Calculated properties

## La1 O1 P1 Zn1(101) slab (P4/nmm, tetragonal), 10.9 Å thick layer
HSEsol+SOC results
calculated band gap: 1.79 eV
experiment: bulk La1 O1 P1 Zn1 (P4/nmm): band gap 1.5 eV (approximate)